Computed values

Within r2SCAN+D3(BJ), Na3BrI2 (Immm) is found to have a calculated widest gap near the Fermi level of 4.425 eV and a calculated gap between filled and empty levels of 4.425 eV.